Calculated properties

| formula | space group | method | modulus of elasticity in shear [GPa] | tensile modulus [GPa] |
|---|---|---|---|---|
| LaNiSn2 | Cmcm | r²SCAN | 39 | 101 |
| InGaO3 | R-3 | r²SCAN | 81 | 214 |
| (SF3)(BF4) | P23 | r²SCAN+rVV10 | 3 | 7 |
| ZnB4N4 | P-6m2 | r²SCAN+rVV10 | 87 | 211 |
| Cs3Rb5(SeH)4I4 | R3m | r²SCAN+rVV10 | 5 | 13 |
| ordered MgSe0.75S0.25 | P63/mmc | r²SCAN+rVV10 | 19 | 51 |
| MgHf2S4 | Fd-3m | r²SCAN | 24 | 66 |
| WRe3C2 | P63/mmc | PBEsol | 255 | 634 |